1. a-InGaZnO (In:Ga:Zn = 2:3:1), O atom (bonded to 2 In and 1 Ga; 2.21 Å from the defect) at an O vacancy (charge +2; the missing O was bonded to 1 In and 2 Ga; nearest metals Ga at 2.3 Å, Ga at 2.4 Å, In at 2.6 Å, Zn at 2.8 Å and Ga at 3.1 Å): r2SCAN meta-GGA (remark: such values missed their lab check; a learned potential made the glass; includes a lasting rearrangement of the glass) ¹⁷O quadrupolar coupling constant C_Q 4.52 MHz, asymmetry parameter η of the electric field gradient tensor 0.77
2. amorphous Si3N4 functionalized with NH2 (4.3/nm²) and NH (4.3/nm²), etch step (*N)3SiF + HCl(g) → (*N)2SiClF + *NH (HCl breaking the Si-N back bond), Si site with initial bond lengths Si-F 1.61 Å and Si-N 1.74, 1.74, 1.75 Å, breaking the 1.74 Å bond, 1.16 nm² cell: r2SCAN+rVV10 (remark: a proton is already shared or passed in the adsorbed state; one patch of a glass that a learned potential made; one site of one small amorphous model; the surface is metastable, as it has a lower form) zero-point contribution to the adsorption energy of the reactant 0.15 eV
3. CF2* on Ir(100): RPBE//rev-vdW-DF2 (remark: the same calculation in rev-vdW-DF2 missed its lab check) formation energy referenced to gas-phase HF, CH4 and H2 2.28 eV
4. tetragonal strontium titanium oxide in I4/mcm, Mn_{Ti} center, charge -1, spin 2, about C1 symmetry, nucleus: O with 1 Mn at 1.92 Å, 1 Ti at 1.96 Å and 4 Sr at 2.70 to 2.79 Å, 1.92 Å from the atom with the most spin: PBEsol on HSE06 geometries (remark: some of the distortion may be the host's own) a_iso(¹⁷O) -0.36 MHz, uniaxial hyperfine constant b of the oxygen-17 nucleus (A∥ = a + 2b) 1.67 MHz, ¹⁷O NQCC -2.92 MHz, spin-up minus spin-down electron count in the atom's Voronoi cell 0.043 electrons
5. amorphous gallium zinc oxide with an atomic Ga:Zn ratio of 1:5, O atom (bonded to 1 Ga and 2 Zn; to 2 Ga and 2 Zn without the defect; 3.96 Å from the defect) at interstitial H (charge +1; as a hydroxyl; nearest metals Zn at 2.4 Å, Ga at 2.5 Å, Zn at 2.6 Å, Zn at 2.6 Å and Zn at 2.8 Å): LAK on r2SCAN geometries (remark: such values missed their lab check; a learned potential made the glass; includes a lasting rearrangement of the glass) ¹⁷O quadrupolar coupling constant C_Q -2.14 MHz
6. Ta on TaSi2(10-12), Si-terminated and precovered with 15.7 Si adatoms/nm², A = 1.53 nm²: rev-vdW-DF2 (remark: the surface itself rearranges; the layer rearranges into a lower form than its reference; an adsorbed state may be short-lived; the layer is metastable) d(Ta_ads–Si_surf), shortest 2.42 angstrom, minimum Ta(ads)-Ta(surf) bond distance 3.08 angstrom
7. F/Mo(111) penetration TS, 1.9 × 10¹⁴ F atoms/cm², between the preferred adsorption site and the preferred site up to 2.15 Å below the surface: rev-vdW-DF2 maximum host-atom displacement Δr_max 2.33 angstrom, elastic energy of the host crystal 3.93 eV
8. clean Ti(0001) surface, surface Ti atom (bonded to H and 9 Ti, and to N and C of the adsorbate; 0.1 Å above the adsorbate-free surface's top heavy atom) beside reacted SiMe2(NMe2)2 (split into C4H10NSi (on Ti), 2 × H (on Ti) and C2H6N (on Ti)), coverage 0.84 × 10¹⁴ cm⁻²: RPBE ΔSCF on r2SCAN+rVV10 geometries (remark: its lab check passed, but had no case like this; other products may be lower) EB(Ti 2p3/2) (EF = 0, calibrated to one experimental line) 453.83 eV, ΔBE(Ti 2p3/2) vs. the substrate peak 0.10 eV
9. orthorhombic titanium disilicide in Fddd, substitutional vanadium impurity at the silicon site: optB86b-vdW on r2SCAN geometries (remark: not checked against measurements) defect formation energy of dissolved V, chemical potentials fixed by bulk V and bulk Si 1.24 eV
10. cubic Y2O3 in Ia-3, Ca on Y's site next to Hf on Y's site, in its lowest form at each charge: HSE06 hybrid DFT (remark: not checked against measurements) ΔEf (q = 0) at a hydrostatic volume change ΔV/V0 = -1.5% -82 meV, ΔEf (q = 0) at a hydrostatic volume change ΔV/V0 = +1.5% 77 meV, change in defect formation energy at -2% biaxial strain in the (001) plane, most favorable orientation, charge state 0 -133 meV, change in defect formation energy at +2% biaxial strain in the (001) plane, most favorable orientation, charge state 0 89 meV, strain-induced shift in formation energy for the lowest-energy defect orientation, uniaxial stress along [110], -1% strain, q = 0 -41 meV, strain-induced shift in formation energy for the lowest-energy defect orientation, uniaxial stress along [110], +1% strain, q = 0 1 meV
11. bare Ru(0001), band of the antisymmetric Si-Cl stretch of Cl bonded to Ru and Si (one mode per cell) at the reacting site after the step SiCl4 → SiCl3* + Cl*, 1.0 nm² cell: rev-vdW-DF2 (remark: not checked against measurements; the product may have lower forms) infrared intensity per cell for polarization perpendicular to the surface 0.0 km/mol
12. monoclinic hafnium dioxide, Os_{Hf} center, charge +2, spin 1, about C1 symmetry, nucleus: Os with 7 O at 1.88 to 2.09 Å, part of the defect and with the most spin: PBEsol on HSE06 geometries spin-up minus spin-down electron count in the atom's Voronoi cell 1.182 electrons
13. bare, unpassivated (10-10) AlN, surface N atom (bonded to 4 Al; 0.1 Å below the adsorbate-free surface's top heavy atom) beside reacted F2 (split into 2 × F (on Al)), coverage 1.08 × 10¹⁴ cm⁻²: r2SCAN ΔSCF on r2SCAN+rVV10 geometries (remark: its lab check passed, but had no case like this; other products may be lower) N 1s BE (vs. E_vac of the adsorbate-free surface, one-point calibration to experiment) 401.02 eV, ΔBE(N 1s) vs. the substrate peak -0.08 eV, initial-state contribution to the N 1s core-level shift relative to the substrate peak -0.36 eV, final-state component of the N 1s CLS (referenced to the substrate line) 0.28 eV
14. gaseous GaH(NMe2)2, name: bis(dimethylamido)hydridogallium: G0W0@ωB97X-D3(BJ)//ωB97X-D3(BJ) (remark: not checked against measurements) binding energy of occupied level 8, counted from the highest, with levels of like energy grouped 14.8 eV, binding energy of occupied level 9, counted from the highest, with levels of like energy grouped 15.1 eV, binding energy of occupied level 10, counted from the highest, with levels of like energy grouped 15.3 eV, binding energy of occupied level 11, counted from the highest, with levels of like energy grouped 15.6 eV, binding energy of occupied level 12, counted from the highest, with levels of like energy grouped 16.6 eV, binding energy of occupied level 13, counted from the highest, with levels of like energy grouped 20.0 eV
15. O vacancy decorated with 2 H atoms near the amorphous ZrO2/amorphous SiO2 interface, z = 1.2 Å into amorphous ZrO2, with z = 0 at interface 1: r2SCAN meta-GGA (remark: one site in one model; the passivant doesn't stay bonded at the defect; the defect moves or rebonds away from this site; a nearby site is lower; a lower state of another sort isn't counted; the same calculation in HSE06 missed its lab check) +4/+2 trap level above the valence band edge of amorphous ZrO2 2.07 eV
16. a-InGaZnO (In:Ga:Zn = 1:1:2), Ga atom (bonded to 4 O; 3.34 Å from the defect) (the higher in coupling of 2 such) at an O vacancy (charge +2; the missing O was bonded to 2 In and 1 Ga; nearest metals In at 2.3 Å, In at 2.3 Å, Ga at 3.2 Å, Ga at 3.3 Å and Ga at 3.3 Å): LAK on r2SCAN geometries (remark: such values missed their lab check; a learned potential made the glass; includes a lasting rearrangement of the glass) ⁷¹Ga quadrupolar coupling constant C_Q 12.9 MHz